DFT results

The (0001) surface of MnCo3 [R-3m] (9.9 Å film) was studied in DFT-r2SCAN, where its calculated band-gap energy equals 0.00 eV.